| compound | symmetry | theory | remark | ΔH<sub>f</sub> [eV/atom] |
|---|---|---|---|---|
| Ba<sub>2</sub>Hg<sub>3</sub>Ga intermetallic | Pmm2 | optB88-vdW | doubtful: it includes the strain energy of another functional's geometry | -0.52 |
| TiTaZn<sub>2</sub> intermetallic | P4/mmm | MACE-MPA-0 (machine-learned potential) | - | -0.09 |